DFT results

Within DFT (PBEsol), Ni3Sr [R-3m, no. 166] is found to have a magnetic moment per atom of 0.00 μB per atom.
Within DFT (r2SCAN), Cs2LiLuF6 [Fm-3m] is found to have a magnetic moment per atom of 0.00 μB per atom.
Within DFT (r2SCAN), NbGdH8 [C2/c, no. 15] (remark: the magnetic order is undecided) is found to have a magnetic moment per atom of 0.70 μB per atom.
ordered Ba0.5Sr0.5MgGe [Pmn21, no. 31] was studied in DFT (PBE), where its magnetic moment per atom equals 0.00 μB per atom.